## Co7Ge3 (space group C2/m), (100) surface, 12.0 Å film
PBEsol+DMFT results
largest lasting moment of a d shell in the paramagnet: 0.931 μB
largest instantaneous moment of a d shell: 1.629 μB
mass enhancement of the quasiparticles: 2.109

## TiFeCoSn (space group F-43m), (110) surface, 8.5 Å film
DFT-r2SCAN results
remark: doubtful
mean distance to the nearest neighbour: 2.553 Å
distance between the film's outermost nuclei: 6.871 Å
shortest distance between two atoms: 2.418 Å